Calculated properties

At the BEEF-vdW level, Sn5PbAs6 (Cm) shows a V/N of 30.5 Å3/atom.